Computed values

| formula | system | theory | remark | quadrupole coupling C_Q of ²H [MHz] | field-gradient asymmetry η |
|---|---|---|---|---|---|
| amorphous InGaZnO4 of low density (4.75 g/cm³) | H atom (neighbours Ga at 1.60 Å (which has 3 O), Zn at 2.05 Å (4 O); nearest O at 2.78 and 2.83 Å) at interstitial H (charge -1; as H on metal; nearest metals Ga at 1.6 Å, Zn at 2.1 Å, Ga at 3.2 Å, Zn at 3.4 Å and In at 3.7 Å) | LAK on r2SCAN geometries | such values missed their lab check, which had only other elements; a learned potential made the glass; usually not the lowest form at this charge | 0.068 | 0.22 |